Simulation summary

AlB3N4 (P-6m2) by LDA -> computed band gap 2.29 eV
TaWMo2Se8 (Pmm2), +1.2% biaxial strain in the (010) plane by optB88-vdW -> computed band gap 0.00 eV
cubic LaAlO3 (Pm-3m), -0.8% uniaxial strain along [111] by HSE06@PBE -> computed band gap 5.15 eV [measured: unstrained LaAlO3 (amorphous): band gap = 5.6 eV]
ZnSe (P63mc), on the lattice of ZnS by PBE -> computed band gap 1.83 eV [measured: unstrained ZnSe (F-43m): band gap = 2.8 eV (0 K)]
Co3Ni3Cd2N2 (Pmmm), +4.5% uniaxial strain along [100] by AM05 -> computed band gap 0.00 eV
Cd2HgF6 (Immm), +2% biaxial strain in the (100) plane by HSE06@PBE -> computed band gap 3.97 eV
cristobalite-type BPO4 (I-4), -0.5% uniaxial strain along [100] by HSE06@PBE -> computed band gap 9.58 eV
RbLuSbI (R3m), at 4 GPa by HSE06@PBE -> computed band gap 1.51 eV